Computed values

## YPd2Sn, (110)-oriented film, thickness ~7 Å, Rh replacing the outermost Pd atoms
LDA results
vacuum work function: 4.02 eV

## LaAu2In (P6_3/mmc, no. 194), (10-10) facet, d_slab = 12.5 Å
HSE06 results
electronic density of states near the Fermi level (within about 0.2 eV): 0.512 states/eV per atom

## CrMoAs2 (Pmc2_1, no. 26), (110) facet, d_slab = 14.5 Å
SCAN+rVV10 results
remark: doubtful
vacuum work function: 5.02 eV

## Zr2PdSi2 (Immm, no. 71), neutral antisite palladium on the silicon sublattice, 35-atom supercell, referenced to the pure elements
LDA results
remark: doubtful: it includes the strain energy of another functional's geometry
E_f: 1.18 eV

## Mg3Y3IrPt2 (P31m, no. 157), neutral platinum monovacancy, 27-site supercell
r2SCAN+SOC results
electronic density of states near the Fermi level (within about 0.4 eV): 0.647 states/eV per atom

## YAg5 (F-43m, no. 216), platinum replacing silver (6-fold site), sublattice concentration 1/20
HSE06 results
electronic density of states near the Fermi level (within about 0.4 eV): 0.421 states/eV per atom

## Nb5Bi (Cmmm)
HSE06 results
theoretical bandgap: 0.00 eV

## Sc4Sn2N (I4/mmm)
LDA results
theoretical bandgap: 0.00 eV

## La2H5 (I4_1/amd, no. 141), neutral interstitial hydrogen, 28-site supercell
mBEEF results
electronic density of states near the Fermi level (within about 0.4 eV): 0.151 states/eV per atom

## Ti2AlC MAX phase (P63/mmc), N substituting for C, 1 in 8
vdW-DF2 results
remark: doubtful: it includes the strain energy of another functional's geometry
substitution energy E_sub: -2.03 eV

## ScAuOSe (P2_1, no. 4), neutral antisite selenium on the gold sublattice (2-fold site), 32-atom supercell, referenced to the pure elements
PBEsol results
remark: doubtful: a reported test of magnetic order or of stability may not show what is said of it
E_f: 0.45 eV

## TiW3 (Immm, no. 71), (010) facet, d_slab = 6.6 Å
LDA results
remark: doubtful: it includes the strain energy of another functional's geometry
γ_surf: 3.41 J/m^2

## TaW3Se6Te2 (Pmm2, no. 25)
HSE06+D3(BJ) results
electronic density of states near the Fermi level (within about 0.4 eV): 0.172 states/eV per atom

## HfZrS3Se (C2/m)
rVV10 results
remark: without LO-TO splitting
highest phonon wavenumber at q = 0 (without LO–TO splitting): 316 1/cm

## stannite CuZn2InS4 (I-42m, no. 121), cadmium replacing zinc, dopant: Cd, 10%
DD-RSH-CAM results
remark: doubtful: the k-mesh, or the interpolation on it, may be too coarse
theoretical widest band gap in the vicinity of the Fermi level: 2.679 eV
theoretical energy gap between occupied and unoccupied states: 2.679 eV

## Zr2InN (P6_3/mmc, no. 194), lead replacing indium, sublattice concentration 1/8
r2SCAN results
lattice parameter along the a axis: 3.292 angstrom

## HfTaS2Se2 (P2/m, no. 10)
LDA results
remark: doubtful: it includes the strain energy of another functional's geometry
heat of formation: -1.27 eV/atom

## Ge5Si7 (P-4m2), Sn substituting for Si (site 1 of 4), 1 in 28
r2SCAN+rVV10 results
substitution energy E_sub: 0.40 eV

## tetragonal AgGaS2, indium replacing gallium, sublattice concentration 1/8
GW (G0W0 from HSE06) results
theoretical widest band gap in the vicinity of the Fermi level: 2.256 eV
theoretical energy gap between occupied and unoccupied states: 2.256 eV
observed: undoped AgGaS2 (chalcopyrite, I-42d): band gap 2.73 eV (300 K)

## LiMnPO4 (Cmcm), Cu substituting for Mn, 1 in 4
PBEsol+DMFT results
remark: not the ground state
largest screened d-shell local moment in the paramagnetic phase: 4.839 μB
maximum instantaneous local moment of a d shell: 4.854 μB

## HfZr4C4N (I4/mmm, no. 139), (110) facet, d_slab = 4.6 Å
PBEsol results
γ_surf: 1.90 J/m^2

## FrRbCu2Te2 (Cm, no. 8), (010) facet, d_slab = 6.5 Å
r2SCAN results
ionization potential (IP): 3.86 eV

## Cd3Zn3Te2S2Se2 (Cm, no. 8)
HSE06 results
heat of formation: -0.72 eV/atom

## CsVS2 (C2/c), (100) surface, 10.2 Å film
MS1 results
remark: doubtful
spin polarization near EF: 13.22 %